Calculated properties

clean Mo(110) surface, MoCl5 adsorbed on a full inhibitor layer of (dimethylamino)trimethylsilane (bound by SiMe3(NMe2) → SiC5H14N* + ½ H2; 2.0 per nm²), less one molecule per cell,, 1.54 nm² surface unit cell
functional: r²SCAN+rVV10
closest Cl···Mo contact, Cl of the molecule to Mo of the surface: 2.45 Å
minimum distance between molybdenum atoms of the molecule and surface molybdenum atoms: 2.63 Å
z(Mo, precursor) − z(top heavy atom, undisturbed layer): -2.5 Å
net molecular charge in the adsorbed state (Bader partitioning): -1.97 e